Simulation summary

r2SCAN-D4//ωB97X-D3(BJ) predicts that the gas-phase dissociative ionization e⁻ + TeCl(OSiMe3) → Te(OSiMe3) + Cl⁺ + 2 e⁻ (remark: not checked against measurements) has a thermochemical threshold E_th(0 K) of 15.76 eV.